Computed values

A W_Al center in α-Al2O3 [R-3c, no. 167] was studied in G0W0@r2SCAN + r2SCAN relaxation energies (remark: spin-orbit coupling matters here, and is left out; less sure for a partly filled d or f shell; an unsure finite-size correction; the host's gap may be too narrow; not converged with the cell's size; not checked against measurements), where its triple donor level (2+/3+) above Ev equals 2.95 eV.
A Zn_Nb center in rhombohedral LiNbO3 [R3c, no. 161] was studied in DD-RSH-CAM, where its double donor level (+/2+) above Ev equals 2.33 eV, its double donor level (+/2+) below Ec equals 3.97 eV, its donor level (0/+) above Ev equals 2.62 eV, its donor level (0/+) below Ec equals 3.67 eV, its transition level (3−/0) above Ev equals 2.62 eV and its transition level (3−/0) below Ec equals 3.67 eV.
Si on N's site in YAl3N4 [Cm] (an ordered alloy, on the 2a site with 4 Al neighbours at a mean 2.02 Å) was studied in HSE06 hybrid DFT (remark: a lower state may be missing; the host's gap may be too narrow; not checked against measurements), where its acceptor level (−/0) above Ev equals 2.01 eV and its acceptor level (−/0) below Ec equals 1.73 eV.
An As_In center in zinc-blende InP (in its lowest form at each charge) was studied in r2SCAN meta-GGA, where its double donor level (+/2+) above Ev equals 0.31 eV, its shift per unit pressure of the (+2/+1) defect level measured from the valence band edge, ET − EV equals 11 meV/GPa and its pressure coefficient of EC − ε(+2/+1) equals 74 meV/GPa.